Calculated properties

compound; system; method; remark; desorption energy of the gaseous product [eV]
β-Si3N4(0001) with 6.0 NH2 and 6.0 NH per nm²; etch step (*N)2(*NH)Si(NH2) + HF(g) + H2O(g) → (*N)2SiF(NH2)···*NH2 + H2O(g) (HF adding across the Si-N back bond (to *NH), with H2O as the proton's relay), 1.50 nm² cell; RPBE//r2SCAN+rVV10; "not checked against measurements; a better way to the gas may need less"; 0.20